Within r2SCAN+rVV10, lanthanum diphosphide (LaP2) [#14] (without spin polarization) is found to have a formation energy per atom of -1.28 eV/atom.
Sr2SnC3 [#25] was studied in r2SCAN+rVV10, where its formation energy per atom equals -0.13 eV/atom.
Within DFT (r2SCAN), MgScN [#131] is found to have a calculated band gap of 0.00 eV.
La2FeS4 [P21/m] was studied in HSE06+D3, where its magnetic moment per atom equals 0.00 μ_B/atom.